Simulation summary

compound; space group; case; method; atomic volume [Å³/atom]
L12 PtPd3; Pm-3m; -; HSE06; 14.9
PtCo2; Cmcm, #63; -; EAM (force field); 12.2
ZrIn3; I4/mmm, #139; -1.2% biaxial strain parallel to (001); r²SCAN+D3(BJ)-ATM; 21.7
HfIrAuSn; I-4m2, #119; -; PBEsol; 17.9